| Formula | Symmetry | Functional | Average bond length from Ga to its 12 closest atoms [Å] |
|---|---|---|---|
| Gd$_3$Ni$_3$AlGa$_2$ | Amm2, no. 38 | PBEsol | 2.896 |